r2SCAN gives a (110)-oriented rock-salt LiCl surface (film thickness 7.2 Å) an EA of 1.17 eV.